Compound, Space group, Functional, Lowest optical phonon at the zone centre (negative if imaginary) [cm⁻¹]
SrNiTeO6, P312, PBEsol, 122.9
NbRh8, #139, PBEsol, 140.6